Computed values

According to LDA, PdPtIn₂ (No. 225) (lattice fixed to that of PdNiIn₂) has an electronic density of states near the Fermi level (within about 0.2 eV) of 0.306 states/eV per atom and a ⟨vF⟩ of 11.13 10⁵ m/s. At the HSE06 level, CuAl₃ (No. 15) shows an electronic density of states near the Fermi level (within about 0.2 eV) of 0.298 states/eV per atom. At the r2SCAN+rVV10 level, PdNiSn₄ (No. 166) (lattice fixed to that of CoNiSn₄) shows an electronic density of states near the Fermi level (within about 0.2 eV) of 0.335 states/eV per atom. According to LDA+SOC, TaMoN₂ (No. 25) has an electronic density of states near the Fermi level (within about 0.2 eV) of 0.385 states/eV per atom and a ⟨vF⟩ of 4.387 10⁵ m/s. At the LAK level, LaTi2Si2C (P4/mmm) (on the lattice of LaV2Si2C) shows an electronic density of states near the Fermi level (within about 0.2 eV) of 0.355 states/eV per atom. According to vdW-DF-C09, Ba₃AlO (No. 221) (lattice fixed to that of Ca₃AlO) has an electronic density of states near the Fermi level (within about 0.2 eV) of 0.734 states/eV per atom. According to HSE06, Ba₂N₂F (No. 15) (ε_biax = +2% in the (001) plane) (remark: doubtful: a missing or small moment may come from starting with too little spin, or none) has an electronic density of states near the Fermi level (within about 0.2 eV) of 0.151 states/eV per atom. At the r2SCAN level, TiTaNb (No. 107) shows an electronic density of states near the Fermi level (within about 0.2 eV) of 1.768 states/eV per atom, a ⟨vF⟩ of 3.248 10⁵ m/s, an orientationally averaged unscreened plasma frequency of 6.197 eV, an ωp (basal plane) of 6.667 eV, a c-axis Drude plasma frequency of 5.129 eV and a ρ × λ (directional average) of 5.030 10⁻¹⁶ Ω m². According to r2SCAN, TiNbWAg (No. 47) (lattice fixed to that of TiNbWRu) has an electronic density of states near the Fermi level (within about 0.2 eV) of 0.797 states/eV per atom, a ⟨vF⟩ of 4.105 10⁵ m/s, an orientationally averaged unscreened plasma frequency of 5.378 eV and a ρ × λ (directional average) of 8.516 10⁻¹⁶ Ω m². According to MS0, Pb₂Zn₂BiSbF₂ (No. 99) has an electronic density of states near the Fermi level (within about 0.2 eV) of 0.188 states/eV per atom. According to HSE06, AgSn₂ (No. 194) has an electronic density of states near the Fermi level (within about 0.2 eV) of 0.398 states/eV per atom. At the optB88-vdW level, HfTa (No. 227) shows an electronic density of states near the Fermi level (within about 0.2 eV) of 1.649 states/eV per atom and a ⟨vF⟩ of 4.195 10⁵ m/s.